Calculated properties

Within r²SCAN+rVV10, trigonal BaMg₂As₂(101̄1) with a cubic Ag(111) overlayer, fit 3 (remark: this method failed a lab check: work of separation) is found to have a work of separation of 0.934 J/m².
Within r²SCAN+rVV10, cubic Ge(100) with a cubic Rb₂S(111) overlayer, fit 2 is found to have a work of separation of 0.685 J/m², a shortest distance across of 2.43 Å and an interface dipole of -3.11 eV.
Within HSE06 with spin–orbit coupling, the junction between In₀.₀₆₂₅Al₀.₁₈₇₅Ga₀.₇₅N and InₓGa₁₋ₓN (x = 0.1875) grown on In₀.₁₈₇₅Ga₀.₈₁₂₅N(0001) is found to have an electron barrier from the first layer into the second of -0.501 eV, a calculated first layer's gap of 3.11 eV and a calculated second layer's gap of 2.38 eV.
rhombohedral TlSbTe₂(0001) with a rhombohedral Bi₃Se₄(0001) overlayer was studied in r²SCAN+rVV10, where its shortest distance across equals 3.28 Å and its interface dipole equals 0.800 eV.